Computed values

Q: What does vdW-DF-cx give for a Ge(Ga) center in Ba₂GaSn₆ (Fm-3m) (on 1 of 4 sublattice sites) (remark: doubtful: it includes the strain energy of another functional's geometry)?
A: The energy of substitution is 0.14 eV.

Q: What does PBEsol give for a Ta(Mo) center in MoAgCl₆ (R-3) (on 1 of 4 sublattice sites)?
A: The energy of substitution is -2.87 eV.

Task: estimate the r2SCAN result for a Mn(Ti) center in TiRu₄Ge₃ (I4/mmm) (on 1 of 4 sublattice sites) (remark: doubtful).
Answer: energy of substitution 1.58 eV

Task: estimate the PBEsol result for a Sb(Te) center in Pd₂MnTe₄ (I4₁/amd) (on 1 of 16 sublattice sites).
Answer: energy of substitution 0.23 eV